Formula, Space group, Method, Atomic volume [Å³/atom]
ZnPdCl₅ (zinc palladium chloride), C2/c, r²SCAN, 23.4
Pd5Au4Zn, P4/mmm, r²SCAN, 15.7
Ti-Nb-Pd compound TiNb₂Pd, F-43m, r²SCAN, 16.6
RbNaB2Br8, R-3, r2SCAN+rVV10, 28.1
BiMnO4, P2/c, r2SCAN+U, 12.8
Cs₂DyPu₂S₆ (cesium dysprosium plutonium sulfide), C2/m, r2SCAN+rVV10, 31.4
Ta-Nb-W-Mo compound TaNb₂W₂Mo₄, C2/m, r²SCAN, 16.4
Rb2Tm2NpS6, C2/m, r2SCAN+rVV10, 28.6